r2SCAN gives GaFe4V (Cmmm, no. 65) an unscreened Drude plasma energy of 3.94 eV, a lowest bare plasma energy over all polarisations of 3.50 eV, a lowest bulk plasmon energy of 15.90 eV, a fraction of incident sunlight absorbed by an opaque specimen of 42 %, a daylight transmittance of a 10 nm film of 18 % and a width of the hyperbolic frequency range of 0.00 eV.
r2SCAN gives Zr2Pt3Si4 (Cmce) an interband contribution to ε_2 at 3 eV of 15 and an interband contribution to ε_2 at 5 eV of 11.
r2SCAN predicts that Cu6SrSi2 (P4/mmm, no. 123) has an elastic stiffness C11 of 201 GPa, an elastic stiffness C12 of 30.5 GPa, an elastic stiffness C13 of 82.8 GPa, an elastic stiffness C33 of 169 GPa, an elastic stiffness C44 of 79.1 GPa and an elastic stiffness C66 of 25.7 GPa.
r2SCAN gives Mg3La5 (P4/mmm, no. 123) a width of the hyperbolic frequency range of 0.00 eV and an interband ε_2 averaged over 800–2500 nm of 38.
r2SCAN gives AgLaOSe (P4/nmm, no. 129) an average QTAIM atomic volume of Ag of 19.2 Å3, an average QTAIM atomic volume of La of 19.8 Å3, an average QTAIM atomic volume of O of 13.3 Å3 and an average QTAIM atomic volume of Se of 28.0 Å3.
r2SCAN gives Ca2Cu (Pnma) an ω_p of 3.08 eV, a root mean square (RMS) electron velocity on the Fermi surface of 3.74 ×10⁵ m/s, a ρλ of 20.9 ×10⁻¹⁶ Ω m², a minimum plasma frequency of 2.71 eV, a maximum plasma energy ħω_p of 3.32 eV and a product of bulk resistivity and mean free path (ρ_0λ) along the optimal axis of 19.3 ×10⁻¹⁶ Ω m².
r²SCAN+rVV10 predicts that SnLiSbCl6 (P312, no. 149) has an average Li Bader charge of 0.91 e, an average Sn Bader charge of 1.39 e, an average Sb Bader charge of 1.71 e and an average Cl Bader charge of -0.67 e.
r²SCAN+U predicts that CrHfVO6 (P42nm) has an avg. spin mag. moment per Cr (own + induced) of 3 μ_B.
r²SCAN+rVV10 shifted to the HSE06 gap gives C6H6AgClN4O4 (P-1, no. 2) a refractive index at 589 nm nearly normal to the bc plane of 1.60, a n(589 nm) at 29° from the b axis of 1.83 and an index of refraction at 589 nm for light polarized 21° from the c-axis of 1.92.
r²SCAN+rVV10 predicts that BiAsO3 (P21/c, no. 14) has an E_hull of 0.0 meV/atom, an energy of cohesion of 4.23 eV atom⁻¹, a mass per unit volume of 7.38 g/cm^3 and a heat of formation with spin-orbit effects included of -1.307 eV atom⁻¹.
r²SCAN+rVV10 predicts that NpTlBr6 (C2/m, no. 12) has a size of the spin moment per neptunium atom with spin-orbit interaction included of 2.18 μ_B.
r²SCAN+rVV10 shifted to the HSE06 gap gives C3H6N2O2S (P21/c) a refractive index extrapolated to infinite wavelength of 1.73, a high-frequency dielectric constant ε_∞ of 3.01, an index of refraction n for 589 nm light of 1.76, a zero-frequency electronic birefringence Δn(0) of 0.332, a birefringence at a wavelength of 589 nm of 0.365 and an Abbe no. of 34.